| compound | symmetry | case | method | remark | result |
|---|---|---|---|---|---|
| beta-Si₃N₄ | - | Os_Si defect, N↑ − N↓ equivalent to 1 μB at q = -1 and 0 μB at q = -2, higher-lying local minimum at q = -2 | r2SCAN | one charge is never the lowest (negative U); a lower electronic state was found; such energies were too low in their lab check | classical (Franck-Condon) emission energy for radiative electron capture at charge -1 0.25 eV; vertical absorption energy for exciting an electron from the defect at charge -2 to the conduction band 1.79 eV; vertical emission energy for radiative capture of a hole by the defect in charge state -2 3.20 eV; optical ionization energy (vertical) for hole detrapping from charge -1 4.74 eV |
| quartz (SiO₂) | P3₂21, trigonal | N_O–Cuᵢ complex, charge +2, spin 1, about C1 symmetry, nucleus: O with 2 Si at 1.63 to 1.67 Å, 3.46 Å from the atom with the most spin | HSE06 | - | isotropic ¹⁷O HFCC -9.30 MHz; anisotropic ¹⁷O hyperfine coupling constant b (A∥ = a + 2b) -2.27 MHz; local spin population from Voronoi analysis 0.021 electrons; site-projected net spin of s character (PAW sphere) 0.002 electrons; p-projected spin magnetization within the atom's PAW sphere 0.019 electrons |
| a-InGaZnO₄ model prepared by cooling at 3 K/ps | - | Ga atom (with a share of the trapped electrons; neighbours O at 1.86 and 1.87 Å; nearest metal Ga at 2.56 Å; 3.53 Å from the defect) at an O vacancy holding one H (charge -1; as H on metal; the missing O was bonded to 1 Ga and 2 Zn; nearest metals Ga at 1.8 Å, Zn at 2.0 Å, Zn at 2.7 Å, Ga at 3.0 Å and Ga at 3.3 Å) | HSE06 ΔSCF on r2SCAN geometries | not checked against measurements; a learned potential made the glass; metals trap two of the electrons, and in HSE06 such forms are almost never as stable as charge +1; includes a lasting rearrangement of the glass; without the cell's charged background, about 0.2 eV higher per unit of positive charge | XPS chemical shift ΔEb of the Ga 2p level relative to its mean in the defect-free film -0.35 eV |
| monoclinic P21/c HfO₂ | - | epitaxial constraint: polar phase (011), biaxial strain +2%, orientation chosen by lowest energy for this phase | HSE06 on r2SCAN+rVV10 geometries | not checked against measurements | theoretical band gap 5.88 eV |
| N(CH₃)₂* ⟶ CH₃NCH₂* + H* at the Si-terminated (011) facet of IrSi (lattice constants b < a < c) | - | - | harmonic transition-state theory on rev-vdW-DF2 | this method missed its lab check on barriers | log10(kf/s⁻¹) at 200 °C 6.1; log10(kf/s⁻¹) at 300 °C 7.2; log10(kf/s⁻¹) at 400 °C 7.9; log10 of the reverse rate coefficient in s⁻¹ per surface site at 300 °C, for unit coverages of the reacting species 9.6 |
| Nb | Im-3m | Nb vacancy at the top of the slip by 1/2[1-11] on (110) | r2SCAN | not checked against measurements | segregation energy at the site closest to the fault plane (negative = bound) -0.739 eV |
| clean (0001) surface of ruthenium | - | reaction Ru(EtCp)(dmpd) → C14H19Ru* + H* (by C-H scission; Ru(EtCp)(dmpd) = (2,4-dimethylpentadienyl)(ethylcyclopentadienyl)ruthenium) at a full inhibitor layer of trimethoxy(propyl)silane (bound by Si(nPr)(OMe)3 → SiC6H15O3* + ½ H2; 1.9 per nm²), surface cell area 1.57 nm², p = 10 Pa | transition-state theory on rev-vdW-DF2//r2SCAN+rVV10 | not checked against measurements; an unconfirmed saddle; with estimated vibrations | Ea(from adsorbed state, 250 °C) in the Arrhenius rate law 1.76 eV; common logarithm of the forward reaction rate coefficient (per second, from the adsorbed state) at 250 °C -2.9; log10 of the reaction probability at 250 °C -16.8 |
| the gas-phase reaction RhCp(C2H4)2 + NH3 → Rh(NH2)(C2H4)2 + CpH | - | - | PBE0-D3(BJ) | not checked against measurements | ΔH_rxn at 298 K 203.5 kJ mol⁻¹; reaction entropy at 298 K and 1 bar 28 J/(mol K) |
| bare (0001) surface of α-Al₂O₃ | - | O atom (bonded to C, and to Al of the surface; one of 2 alike) of intact adsorbed CO2, θ = 0.73 nm⁻² | r2SCAN+rVV10 | - | internuclear distance of the oxygen-carbon bond 1.23 Å; interatomic distance of the O-Al bond (adsorbate to substrate) 2.01 Å; z coordinate relative to the highest non-hydrogen atom of the slab without adsorbate 1.8 Å |
| the reaction PFO* → PF* + O* on Rh(211) | - | - | optB88-vdW//rev-vdW-DF2 | the same calculation in rev-vdW-DF2 missed its lab check; the barrier may be too low, as DFT didn't follow the whole path | transition-state energy relative to the adsorbed reactant 0.82 eV |
| SiHF₃* → SiHF₂* + F* on Mo(111) | - | - | optB88-vdW//rev-vdW-DF2 | not checked against measurements | reaction energy with each species adsorbed separately -1.63 eV |
| Si(110) with adsorbed H covering the rest of the surface | - | band of the antisymmetric Si-Cl stretch of Cl bonded to Si (2 modes per cell) at the reacting site after the step SiHCl3(g) → SiCl3* + H* (at two bonded surface atoms (bare Si and bare Si)), cell area 1.3 nm² | PBEsol | the product may have lower forms | average interatomic distance in the bonds that stretch 2.057 Å |